First-principles data

slab of Ge(110) whose top-layer atoms are each capped with one H, etch step Br2(g) → Br (on a further Ge and a further Ge) + Br (on a further H), with the surface's Ge-Ge and Ge-H parted, which frees HBr (the first reaction of Br2 near the Ge-Ge back bond of (*Ge)(*GeH)2GeH), 1.36 nm² cell | HSE06-D3(BJ)//r2SCAN+rVV10 with a ωB97M-V cluster correction (remark: not checked against measurements) | adsorption energy before reaction (negative if bound): -0.13 eV | reaction energy (from the separated reactants to the product): -0.43 eV
α-cristobalite SiO2(101) with 4.9 single silanols per nm², reaction Ta-O-H* + TiCl4 → Ta-O-TiCl3* + HCl (next cycle's ligand exchange; following O-H* + TaCl5 → O-TaCl4* + HCl and then O-TaCl4* + H2O → O-TaCl3(OH)* + HCl and then O-TaCl3(OH)* + H2O → O-TaCl2(OH)2* + HCl and then O-TaCl2(OH)2* + H2O → O-TaCl(OH)3* + HCl and then O-TaCl(OH)3* + H2O → O-Ta(OH)4* + HCl; the grafted Ta is bonded to one O and one OH of the surface), 1.63 nm² cell | RPBE//r2SCAN+rVV10 (remark: not checked against measurements) | adsorption energy before reaction (negative if bound): -0.11 eV | reaction energy (from the separated reactants to the separated products): 0.07 eV | reaction energy (from the separated reactants to the adsorbed products, before desorption): 0.37 eV | desorption energy of the gaseous product: -0.30 eV